r2SCAN gives CaSr in No. 166 an intrinsic resistivity at 300 K of 14.6 μΩ·cm.
PBEsol gives RuTa2 in No. 123 an intrinsic resistivity at 300 K of 52.9 μΩ·cm.